When TiSiO4 (I-4) (+0.5% biaxial strain in the (110) plane) is calculated with PBE, the calculated direct band gap is 4.174 eV.